DFT results

Bi3SbS2Se2Te2 [Pm]
functional: PET-OMat-S+D3(BJ) (machine-learned potential)
Voigt–Reuss–Hill shear modulus: 17.61 GPa
Young's modulus (Voigt–Reuss–Hill average): 44.98 GPa
maximum phonon frequency at Γ (simulation cell): 229.4 1/cm
mixing energy relative to Sb2SSeTe and Bi2SSeTe in the Pm structure: 1.086 meV atom⁻¹
Poisson's ratio from the Hill-averaged bulk and shear moduli: 0.277

C2MoSiTi2 [P63mc], neutral C vacancy (VC) (next to 6 Ti), vs. pure elements, 48 atoms/cell
functional: DFT-r2SCAN
E_f: 2.21 eV

Heusler Co2FeGe [Fm-3m]
functional: r²SCAN+SOC
remark: doubtful: the average over energy may be far from the value at the Fermi level itself, and can even change the other way
mean density of states in a window of roughly ±0.4 eV centred on EF: 0.265 states/eV per atom

AlMg2NaSe4 [I-42m]
functional: DFT-HSE06
computed energy band gap: 3.57 eV

wolframite-type ScTaO4 [P2/c], Ag substituting for Sc, 1 in 4
functional: DFT-PBEsol
total spin magnetic moment of the cell: 1.996 Bohr magnetons
largest on-site spin moment: 0.750 Bohr magnetons

WMoS3Se [Pm], sheet, 2 layers
functional: MACE-MPA-0+D3(BJ) (machine-learned potential)
cleavage energy Ecl: 0.51 J/m^2

Fe2P-type GePt2
functional: vdW-DF2
enthalpy of formation: -0.20 eV atom⁻¹

AgAl3Sc4 [Pmmm], neutral Sc vacancy (VSc) (next to 2 Ag and 6 Al), 32-atom supercell
functional: DFT-r2SCAN
mean radial displacement of the defect's first coordination shell (positive outward): -0.368 Å
maximum host-atom displacement Δr_max: 0.419 Å